compound	symmetry	system	theory	result
hexagonal RbSnBi	P6<sub>3</sub>mc	-	DFT (r2SCAN)	bulk modulus 21 GPa
monoclinic V<sub>2</sub>Au	C2/m	+1% biaxial strain parallel to (100)	DFT (PBEsol)	density of states within about 0.2 eV of the Fermi level 0.991 states/eV per atom; energy relative to the unstrained cell 2.189 meV/atom; mean in-plane stress, positive in tension 2.478 GPa
tetragonal Ta<sub>5</sub>Mn<sub>4</sub>Ni	P4/mmm	+1% biaxial strain parallel to (001)	MACE-MPA-0 (machine-learned potential)	volume 14 Å³ per atom
trigonal Co<sub>2</sub>AuCuSn<sub>4</sub>	P-3m1	-	PBEsol+DMFT	largest lasting moment of a d shell in the paramagnet 0.185 μB; largest instantaneous moment of a d shell 1.364 μB; mass enhancement of the quasiparticles 1.275